La₂ZrO₅ in Pnma, #62
functional: r2SCAN
work of adhesion to Al(001) by r2SCAN: 0.89 J/m²
energy of the interface with Al(001) by r2SCAN: 1.19 J/m²
wetting ratio with Al(001) by r2SCAN: 0.41

HfSi in Cmcm, partner: Al(001)
functional: r2SCAN
work of adhesion to Al(001) by r2SCAN: 2.00 J/m²
wetting ratio with Al(001) by r2SCAN: 0.93
energy of the interface with Al(001) by r2SCAN: 0.89 J/m²

HfNbS in Pnma, #62, partner: Al(001), face: (0 1 0)
functional: r2SCAN
work of adhesion to Al(001) by r2SCAN: 2.04 J/m²
wetting ratio with Al(001) by r2SCAN: 0.95
energy of the interface with Al(001) by r2SCAN: 0.76 J/m²